Calculated properties

1. N-vacancy defect near the interface between Al2SiO5 and GaN(0001), GaN side of interface 1, the Ga-face (0001) of GaN facing Al2SiO5, 4.1 Å in, 4 Ga neighbours: DFT-r2SCAN (remark: one site in one model; the same calculation in HSE06 missed its lab check) defect effective U parameter centered on charge state +2 0.00 eV, defect effective U parameter centered on charge state +1 2.42 eV, defect effective U parameter centered on charge state 0 0.19 eV